DFT results

At the r2SCAN meta-GGA level, intermetallic Nb<sub>6</sub>AlSn (space group Pm-3) shows a ρ<sub>calc</sub> of 8.09 g/cm3, a signed distance to the hull of all other phases (positive above) of 23 meV atom⁻¹, an atomization energy per atom of 5.90 eV atom⁻¹ and an electronic density of states at the Fermi level N(E<sub>F</sub>) of 1.29 per eV per atom.
According to r2SCAN meta-GGA, Nd<sub>2</sub>Ta<sub>3</sub>Si<sub>4</sub> (neodymium tantalum silicide) (space group P2<sub>1</sub>/c) has a ρ<sub>calc</sub> of 9.35 g/cm3, a signed distance to the hull of all other phases (positive above) of 32 meV atom⁻¹ and an electronic density of states at the Fermi level N(E<sub>F</sub>) of 0.47 per eV per atom.
At the r2SCAN+rVV10 level, SrGa<sub>2</sub>Te<sub>4</sub> (strontium gallium telluride) (space group Cccm) shows a ρ<sub>calc</sub> of 5.33 g/cm3, a signed distance to the hull of all other phases (positive above) of -20 meV atom⁻¹ and an atomization energy per atom of 3.45 eV atom⁻¹.
At the r2SCAN+rVV10 level, CdK<sub>2</sub>GeS<sub>4</sub> (space group I-42m) shows a ρ<sub>calc</sub> of 3.40 g/cm3, a signed distance to the hull of all other phases (positive above) of -5 meV atom⁻¹ and an atomization energy per atom of 3.48 eV atom⁻¹.
According to r2SCAN meta-GGA, Lu<sub>2</sub>RuCu<sub>3</sub>Si<sub>4</sub> (lutetium ruthenium copper silicide) (space group P-4m2) has a ρ<sub>calc</sub> of 8.22 g/cm3, a signed distance to the hull of all other phases (positive above) of 28 meV atom⁻¹, an atomization energy per atom of 5.16 eV atom⁻¹ and an electronic density of states at the Fermi level N(E<sub>F</sub>) of 0.27 per eV per atom.
According to r2SCAN+rVV10, Er5Al (space group C2/m) has a ρ<sub>calc</sub> of 8.57 g/cm3 and an electronic density of states at the Fermi level N(E<sub>F</sub>) of 0.96 per eV per atom.
According to r2SCAN meta-GGA, MnGe<sub>2</sub>Se<sub>4</sub> (space group R-3m) has a ρ<sub>calc</sub> of 5.44 g/cm3, a signed distance to the hull of all other phases (positive above) of 57 meV atom⁻¹, an atomization energy per atom of 3.43 eV atom⁻¹ and an electronic density of states at the Fermi level N(E<sub>F</sub>) of 0.25 per eV per atom.
According to r2SCAN meta-GGA, intermetallic Pr<sub>8</sub>Ru<sub>3</sub>Ir<sub>2</sub> (space group C2/m) has a ρ<sub>calc</sub> of 7.94 g/cm3, a signed distance to the hull of all other phases (positive above) of 87 meV atom⁻¹ and an electronic density of states at the Fermi level N(E<sub>F</sub>) of 0.30 per eV per atom.
At the r2SCAN meta-GGA level, CrV<sub>2</sub>Te<sub>4</sub> (chromium vanadium telluride) (space group C2/m) shows a ρ<sub>calc</sub> of 6.40 g/cm3, a signed distance to the hull of all other phases (positive above) of 18 meV atom⁻¹, an atomization energy per atom of 3.67 eV atom⁻¹ and an electronic density of states at the Fermi level N(E<sub>F</sub>) of 0.38 per eV per atom.
At the r2SCAN+U level, NiHfF<sub>6</sub> (nickel hafnium fluoride) (space group R-3) shows a ρ<sub>calc</sub> of 5.15 g/cm3 and a signed distance to the hull of all other phases (positive above) of 13 meV atom⁻¹.
According to r2SCAN meta-GGA, Pr3Rh7Pd2 (space group R-3m) has a ρ<sub>calc</sub> of 10.38 g/cm3, a signed distance to the hull of all other phases (positive above) of 13 meV atom⁻¹ and an electronic density of states at the Fermi level N(E<sub>F</sub>) of 0.76 per eV per atom.
According to r2SCAN meta-GGA, CsRe3O6F10 (space group P-1) has a ρ<sub>calc</sub> of 4.83 g/cm3, a signed distance to the hull of all other phases (positive above) of -13 meV atom⁻¹ and an atomization energy per atom of 4.75 eV atom⁻¹.
According to r2SCAN meta-GGA, AuGaO<sub>2</sub> (gold gallium oxide) (space group P6<sub>3</sub>/mmc) has a ρ<sub>calc</sub> of 10.31 g/cm3, a signed distance to the hull of all other phases (positive above) of 3 meV atom⁻¹ and an atomization energy per atom of 4.32 eV atom⁻¹.
According to r2SCAN meta-GGA, Sc<sub>6</sub>SbSe<sub>4</sub> (space group C2/m) has a ρ<sub>calc</sub> of 4.79 g/cm3, a signed distance to the hull of all other phases (positive above) of 111 meV atom⁻¹, an atomization energy per atom of 4.82 eV atom⁻¹ and an electronic density of states at the Fermi level N(E<sub>F</sub>) of 0.50 per eV per atom.
According to r2SCAN meta-GGA, WC-type MoC has a ρ<sub>calc</sub> of 8.63 g/cm3, a signed distance to the hull of all other phases (positive above) of -47 meV atom⁻¹ and an electronic density of states at the Fermi level N(E<sub>F</sub>) of 0.194 per eV per atom. In the lab, it shows a density of 8.7 g/cm³ (γ, hexagonal).
According to r2SCAN meta-GGA, Sc2SnSb (space group Cmcm) has a ρ<sub>calc</sub> of 5.55 g/cm3, a signed distance to the hull of all other phases (positive above) of 24 meV atom⁻¹ and an electronic density of states at the Fermi level N(E<sub>F</sub>) of 0.37 per eV per atom.